Calculated properties

rhombohedral ZrSiC2 (space group R3m), [0001] axis strained uniaxially by +2.25% by SevenNet-l3i5 (machine-learned potential) → strain energy 4.990 meV per atom, uniaxial stress σ (positive in tension) 5.157 GPa